| Crystal | Space group | Case | Method | Remark | Result |
|---|---|---|---|---|---|
| Sr4HfCoO8 | Cmmm | neutral O vacancy (next to 1 Hf), 28-atom cell, from the pure elements | PBEsol | doubtful: the cell isn't fully relaxed | formation energy 3.48 eV |
| Ba2 La4 O9 Sr1 | R3, rhombohedral | - | MACE-MPA-0 (machine-learned potential) | - | Debye temperature (elastic) 281.1 K |
| Ag2 Bi2 O2 S1 Se1 | P4mm, tetragonal | Cl at the S position, sublattice concentration 1/4 | r2SCAN+D3(BJ) | - | substitution energy E_sub 0.14 eV |
| 1T-HfS2 | P-3m1, trigonal | Ge at the S position, 5.56% Ge substitution | r²SCAN | doubtful: the moment doesn't fit the electron count, so bands are partly filled on this k-mesh | total magnetization of the cell 1.482 μB; highest spin magnetic moment among all atomic sites 0.430 μB |
| F4 Na1 V1 | P2_1/c, monoclinic | O at the F position (site 3 of 4), sublattice concentration 1/32 | r²SCAN | - | substitution energy E_sub 0.97 eV |
| Mg2 O3 Zn1 | P4/nmm, tetragonal | - | HSE06 | - | theoretical Eg^dir 4.931 eV |
| Mg1 Se2 Zn1 | P3m1, trigonal | - | PET-OMat-S+D3(BJ) (machine-learned potential) | - | single-crystal elastic constant C44 14.46 GPa; Voigt-Reuss-Hill Poisson ratio ν_VRH 0.346 |
| Cl4 F2 Os1 Rb2 | C2/m, monoclinic | - | HLE16 | - | theoretical largest eigenvalue gap in the neighborhood of the Fermi level 0.827 eV; theoretical energy gap between occupied and unoccupied states 0.537 eV |
| Cu1 Rh1 Si2 Zr1 | I-4m2, tetragonal | - | PBEsol | - | average DOS within approximately ±0.2 eV of the Fermi level 0.486 states/eV per atom; G_VRH 76.24 GPa; Young's modulus (Voigt–Reuss–Hill average) 200.7 GPa; single-crystal elastic constant C11 234.5 GPa; single-crystal elastic constant C12 142.5 GPa; single-crystal elastic constant C13 148.1 GPa |
| Ir1 O4 Ru1 | I4_1md, tetragonal | - | PBEsol | - | single-crystal elastic constant C33 634.9 GPa; single-crystal elastic constant C44 114.8 GPa; Voigt-Reuss-Hill Poisson ratio ν_VRH 0.342; aggregate compressional wave velocity VP 6.734 km s⁻¹; polycrystalline transverse sound velocity 3.303 km s⁻¹; Debye temperature (elastic) 506.0 K |
| Ag1 Ti1 Zr1 | P4/nmm, tetragonal | (110)-oriented surface, 9.8 Å thick film | PBEsol | - | electron work function 4.23 eV |
| HfCoAl2 | P4/mmm | neutral B interstitial, 32-atom cell | HSE06 | doubtful | spin polarization near the Fermi level -12.53 %; total magnetization of the cell 6.241 μB |
| I2 Rb1 Tl1 | R3m, rhombohedral | (11-20)-oriented surface, 14.7 Å thick film | TASK | - | ionisation energy 5.43 eV |
| Ga3 In1 Se4 | - | nanosheet | LDA | doubtful | CBM depth below vacuum 4.28 eV |
| As1 Ga4 N1 P2 | Cm, monoclinic | C at the N position, sublattice concentration 1/4 | HSE06 | - | theoretical largest eigenvalue gap in the neighborhood of the Fermi level 0.428 eV; theoretical energy gap between occupied and unoccupied states 0.000 eV |
| Ag12 Cu1 In3 | P4/mmm, tetragonal | neutral O in an interstitial position, periodic cell with 32 atoms | GAM | - | average DOS within approximately ±0.4 eV of the Fermi level 0.296 states/eV per atom |
| Co1 Fe1 Ni4 S8 | I-4m2, tetragonal | neutral S vacancy (next to 1 Co and 3 Ni), 28-atom supercell, referenced to the pure elements | MS-B86bl | doubtful: it includes the strain energy of another functional's geometry | formation energy 2.04 eV |
| Ge3 P1 S4 Y8 | R-3m, rhombohedral | neutral S on the Ge site, periodic cell with 32 atoms | PBEsol | - | average DOS within approximately ±0.4 eV of the Fermi level 0.274 states/eV per atom |
| Sn3SiGe4 | Cm | neutral Ge vacancy (site 8 of 8), 48-atom cell, from the pure elements | PBEsol | doubtful: a label or description may not fit the structure that was computed | formation energy 1.51 eV |
| PtCuAl6 | Pmmm | Si substituting for Al (site 1 of 3), 1 in 24 | r2SCAN+D3(BJ)+SOC | - | substitution energy E_sub 0.43 eV |
| In2 Ir1 O6 | Pnnm, orthorhombic | - | r²SCAN | - | ΔHf -1.23 eV per atom |
| Ge1 Mn2 Rh3 | - | thin film exposing the (010) face, roughly 13 angstroms thick, using the ordered phase's crystallographic axes, outermost manganese atoms replaced by iron | HSE06 | - | average DOS within approximately ±0.2 eV of the Fermi level 0.200 states/eV per atom; spin polarization near the Fermi level 25.41 %; highest spin magnetic moment among all atomic sites 4.186 μB |
| Ga6 P5 Sb1 | Cm, monoclinic | (010)-oriented surface, 17.6 Å thick film | LDA | doubtful: it includes the strain energy of another functional's geometry | surface energy σ 1.00 J m⁻² |
| C1 N2 Ti1 Zr2 | P3m1, trigonal | Sn at the Zr position (next to 3 C and 3 N), sublattice concentration 1/8 | vdW-DF-cx | - | average DOS within approximately ±0.4 eV of the Fermi level 0.335 states/eV per atom |